Within r²SCAN+rVV10, a short-circuited Pt(001)/PbTiO3(001)/Pt(001) capacitor with a tetragonal P4mm film (17 cation planes (TiO2 termination), fcc Pt in-plane strained to match the film, abrupt single-domain, top-side terminal cations entirely replaced by Al, P up with the top interface on its head side) (remark: not checked against measurements; carriers spilled into the film in r2SCAN+rVV10, so barriers and fields reflect a pinned band edge, not the interface) is found to have an OOP polarization at E = 0 for the atomic configuration at the center of the film of 79.2 μC cm⁻² and an electric displacement field at the center of the film of 77.5 μC cm⁻².
a shorted capacitor of tetragonal (P4mm) PbTiO3 (001) on SrO-ended SrRuO3(001) and under Pt(001) (17 cation planes thick, ending in TiO2, cubic perovskite SrRuO3 and fcc Pt strained to fit the film, abrupt single-domain model, polarized away from the top interface) was studied in r²SCAN+rVV10 (remark: not checked against measurements; carriers spilled into the film in r2SCAN+rVV10, so barriers and fields reflect a pinned band edge, not the interface), where its OOP polarization at E = 0 for the atomic configuration at the center of the film equals 73.5 μC cm⁻² and its electric displacement field at the center of the film equals 71.6 μC cm⁻².